We ran r²SCAN on a (100)-oriented Mo2Rh2Pt5 surface (C2/m, no. 12) (t_film = 12.4 Å) and found that its mean distance to the nearest neighbour is 2.666 Å, its distance between the film's outermost nuclei is 10.88 Å and its shortest distance between two atoms is 2.593 Å.

When a Hf dopant on a Pt site (Hf_Pt) in L12-ordered CrPt3 (1 out of 24) is calculated with PBEsol, the density of states within about 0.4 eV of the Fermi level is 0.975 states/eV per atom, the spin polarisation near the Fermi level is 62.23 % and the largest spin moment on one atom is 2.812 μB.